trigonal CaMn₂Te₃ (P3̄m1, #164), neutral Te vacancy (VTe) (next to 3 Ca and 3 Mn), supercell size: 24 atoms, reference: pure elements
functional: PBE
remark: not the ground state; doubtful: it includes the strain energy of another functional's geometry
defect formation enthalpy ΔH_f: 2.94 eV

L12 TaCo3 (Pm-3m), (111) surface, 10.4 Å film
functional: PBE
remark: doubtful: it includes the strain energy of another functional's geometry
surface energy per unit area: 2.93 J m-2

cubic CdS (F4̄3m, #216), (110) face, slab thickness = 16.5 Å
functional: PBE+D3(BJ)
ionization energy: 6.00 eV
expt.: CdS (phase not stated): ionisation energy = 6.7 eV (single crystal, (110) face, 1x1 surface)

cubic ThPdSn (F4̄3m, #216)
functional: r2SCAN
a: 6.779 Å
density: 9.748 g cm⁻³
average distance from each atom to its closest neighbor: 2.935 Å
minimum distance between any two atoms: 2.935 Å

monoclinic Al₅GaSb₆ (Cm, #8), (010) face, slab thickness = 19.8 Å
functional: PBE+D3(BJ)
remark: doubtful: it includes the strain energy of another functional's geometry
surface energy per unit area: 0.81 J m-2

rhombohedral BiNbC₂ (R3m, #160), nanosheet, layer number N = 1
functional: PBE+D3(BJ)
remark: doubtful
ionization energy: 5.77 eV

Zr2S2TeSe, sheet
functional: HSE03
theoretical E_g: 0.64 eV

rhombohedral In₄AlP₃As₂ (R3m, #160)
functional: HSE03
theoretical min. direct gap: 1.049 eV

rutile GeO2 (P42/mnm), (001) surface, 7.2 Å film
functional: rSCAN
theoretical E_g: 1.14 eV
expt.: bulk GeO2 (rutile, P42/mnm): optical gap = 5.35 eV (direct-allowed transition)

monoclinic Ba₇SrZn₄S₁₂ (Pm, #6)
functional: PET-MAD-S 1.6+D3(BJ) (machine-learned potential)
G_VRH: 28.82 GPa
Young's modulus (Voigt–Reuss–Hill average): 71.88 GPa
ω_max(Γ) of the simulation cell: 331.4 cm⁻¹
excess enthalpy over a mechanical mixture of Pnma Sr₂ZnS₃ and Pnma Ba₂ZnS₃: -0.339 meV/atom
polycrystalline Poisson's ratio ν (Hill average): 0.247
longitudinal wave velocity of the polycrystalline aggregate: 4.354 km/s

trigonal ordered Ge₀.₇₅Si₀.₂₅ (P3m1, #156), neutral Ge vacancy (VGe) (site 4 of 9), supercell size: 36 atoms
functional: r2SCAN
remark: doubtful: the moment doesn't fit the electron count, so bands are partly filled on this k-mesh
theoretical energy of the lowest unoccupied state relative to the highest occupied state: 0.000 eV

NiPSeS₂, nanosheet
functional: PET-OMat-S (machine-learned potential)
remark: not the ground state; doubtful: the cell and its end members may not have kept one structure
mixing energy relative to isostructural NiPS₃ and NiPSe₃ sheets: 7.513 meV/atom

orthorhombic LaP₃O₉ (C222₁, #20), neutral O vacancy (VO) (site 4 of 5), supercell size: 26 atoms, reference: pure elements
functional: r2SCAN
defect formation enthalpy ΔH_f: 4.67 eV

rhombohedral Hf₂CN (R3̄m, #166), neutral Hf vacancy (VHf), supercell size: 28 atoms, reference: pure elements
functional: PBEsol
defect formation enthalpy ΔH_f: 5.61 eV

B2NP (P3m1), (11-20) surface, 8.6 Å film
functional: HSE06
theoretical E_g: 1.62 eV

beta-MgCl₂, nanosheet, number of layers: 2
functional: LDA
ionization energy: 8.59 eV

cubic Pb₂TiSnO₆ (Fm3̄m, #225)
functional: LDA
G_VRH: 66.61 GPa
Young's modulus (Voigt–Reuss–Hill average): 179.2 GPa
single-crystal elastic constant C11: 329.0 GPa
single-crystal elastic constant C12: 123.9 GPa
single-crystal elastic constant C44: 49.56 GPa
ω_max(Γ) of the simulation cell: 828.3 cm⁻¹

tetragonal YB₂C₂ (P4/mbm, #127)
functional: PBE
near-Fermi-level density of states (DOS, window half-width ≈ 0.4 eV): 0.173 states/eV per atom

orthorhombic WTiO₄ (Pmma, #51), (100) face, slab thickness = 7.9 Å
functional: r2SCAN
surface energy per unit area: 1.03 J m-2

trigonal Sc₅InN₆ (P3̄m1, #164), neutral Sc vacancy (VSc) (site 3 of 3), supercell size: 48 atoms
functional: LAK
remark: doubtful: the moment doesn't fit the electron count, so bands are partly filled on this k-mesh
total spin moment per cell: 2.122 Bohr magnetons
highest spin magnetic moment among all atomic sites: 0.218 Bohr magnetons

RuIrSi2 (P4/mmm), In substituting for Ir, 1 in 8
functional: MACE-MPA-0 (machine-learned potential)
substitution energy E_sub: 3.66 eV

diamond cubic Si, (111) face, H-capped slab of thickness 15.7 Å
functional: PBEsol
EA: 3.92 eV

L12 Fe3Pt (Pm-3m), Mn substituting for Fe, 4.17% Mn
functional: PBEsol
near-Fermi-level density of states (DOS, window half-width ≈ 0.4 eV): 1.219 states/eV per atom
spin polarization ratio near the Fermi energy: -26.20 %
total spin moment per cell: 64.61 Bohr magnetons
highest spin magnetic moment among all atomic sites: 2.938 Bohr magnetons

La4Au2CuAgAl12 (I4mm)
functional: PBEsol
enthalpy of formation: -0.57 eV/atom

monoclinic ordered Ta₀.₂₅Nb₀.₇₅P (C2, #5)
functional: PBE
enthalpy of formation: -1.02 eV/atom

Cd2Zn2S3Se (P3m1)
functional: r2SCAN
theoretical widest DOS gap near the Fermi level E_F: 1.652 eV
theoretical energy of the lowest unoccupied state relative to the highest occupied state: 1.652 eV

rock salt RbBr (Fm3̄m, #225), (001) face, slab thickness = 13.6 Å
functional: PBEsol
average distance from each atom to its closest neighbor: 3.400 Å
distance between the top and bottom atomic planes of the slab: 10.27 Å
minimum distance between any two atoms: 3.386 Å

Sr4As2O (I4/mmm), (100) surface, 12.0 Å film
functional: PBE
remark: doubtful: it includes the strain energy of another functional's geometry
surface energy per unit area: 0.74 J m-2

triclinic ZrSnGe₂O₈ (P1̄, #2)
functional: r2SCAN
remark: doubtful
hole conductivity effective mass (directional harmonic mean): 2.713 m0

spinel CdIn₂O₄, neutral Cd vacancy (VCd), supercell size: 28 atoms, reference: pure elements
functional: MACE-MPA-0 (machine-learned potential)
defect formation enthalpy ΔH_f: 4.69 eV

orthorhombic VW₂Si₆ (Immm, #71), (001) face, slab thickness = 9.5 Å
functional: MACE-MPA-0 (machine-learned potential)
surface energy per unit area: 2.57 J m-2

WMoSi4 (P4/mmm), (110) surface, 6.8 Å film
functional: PBEsol
average distance from each atom to its closest neighbor: 2.544 Å
distance between the top and bottom atomic planes of the slab: 4.608 Å
minimum distance between any two atoms: 2.508 Å